Simulation summary

one-shot HSE06 on r2SCAN+rVV10 orbitals and geometries gives an unsupported (010) nanosheet comprising 6 cationic layers of orthorhombic Pca21-Hf0.5Zr0.5O2 (polar axis c, Hf and Zr in alternate planes, 2×1 cell, bare, doped with 2 La for Hf and 1 O vacancy per 53 Å² cell, dopants in the middle layers) (remark: not checked against measurements; the doped film is only metastable; the k-mesh can miss a band edge) an ionization potential (IP) at the face with the higher vacuum level of 8.85 eV, an ionization energy of the surface with the lower vacuum level of 8.18 eV, a higher-vacuum-level-side electron affinity of 4.40 eV, an electron affinity of the surface with the lower vacuum level of 3.72 eV and a calculated band-gap energy (counting any surface states) of 4.46 eV.